Computed values

* OH-terminated amorphous SiO₂ (4.1 OH nm⁻²), MoO2Cl2 adsorbed on a full inhibitor layer of bis(dimethylamino)dimethylsilane (bound by SiMe2(NMe2)2 + H* → SiC4H12N* + C2H7N; 2.1 per nm²), less one molecule per cell,, 1.45 nm² cell, gas at 10 Pa: transition-state theory on r²SCAN+rVV10 (remark: not checked against measurements; a better pose may have been missed; one patch of a glass that a learned potential made; the reference layer relaxed to a lower form; the slab has a lower form; with estimated vibrations) log10 of the fractional coverage of physisorbed or chemisorbed intact molecules in equilibrium with the gas at 400 °C, not counting reactions -8.5